DFT-PBEsol run on Mo (space group Im-3m), solute Al on the (110) surface, unreconstructed, with the step along [1-11], on the vicinal (5 4 -1) surface with terraces 11.5 Å wide, one Al per 8.1 Å of step (remark: not checked against measurements) finished: step binding energy (most stable step site vs. most stable terrace site, positive if the step is favored) = 0.09 eV, shift in step-edge energy per unit length for terrace-to-step transfer of aluminum = -11 meV/Å, base-10 logarithm of the occupation of the most favourable step site relative to the most favourable terrace site (dilute Boltzmann approximation, 25 °C) = 1.5, base-10 logarithm of the occupation of the most favourable step site relative to the most favourable terrace site (dilute Boltzmann approximation, 200 °C) = 0.9, base-10 logarithm of the occupation of the most favourable step site relative to the most favourable terrace site (dilute Boltzmann approximation, 400 °C) = 0.7
RPBE on rescaled PBEsol geometries run on Ru (space group No. 194), Si solute atom at the (0001) surface, close-packed B step with a triangular microfacet, on unreconstructed stepped (011̄9) with terraces averaging 10.5 Å wide between alternating A- and B-type steps, one Si every 8.1 Å along the step (remark: not checked against measurements) finished: step binding energy (most stable step site vs. most stable terrace site, positive if the step is favored) = 0.30 eV, shift in step-edge energy per unit length for terrace-to-step transfer of silicon = -36 meV/Å, base-10 logarithm of the occupation of the most favourable step site relative to the most favourable terrace site (dilute Boltzmann approximation, 25 °C) = 5.0, base-10 logarithm of the occupation of the most favourable step site relative to the most favourable terrace site (dilute Boltzmann approximation, 200 °C) = 3.2, base-10 logarithm of the occupation of the most favourable step site relative to the most favourable terrace site (dilute Boltzmann approximation, 400 °C) = 2.2
DFT-PBEsol run on Cu (space group No. 225), Mo solute atom at the (111) surface, unreconstructed stepped (332) surface with 11.7 Å wide terraces separated by close-packed, {111}-microfaceted B steps, one Mo every 7.6 Å along the step direction (remark: not checked against measurements) finished: step binding energy (most stable step site vs. most stable terrace site, positive if the step is favored) = 0.40 eV, shift in step-edge energy per unit length for terrace-to-step transfer of molybdenum = -53 meV/Å, base-10 logarithm of the occupation of the most favourable step site relative to the most favourable terrace site (dilute Boltzmann approximation, 25 °C) = 6.8, base-10 logarithm of the occupation of the most favourable step site relative to the most favourable terrace site (dilute Boltzmann approximation, 200 °C) = 4.3, base-10 logarithm of the occupation of the most favourable step site relative to the most favourable terrace site (dilute Boltzmann approximation, 400 °C) = 3.0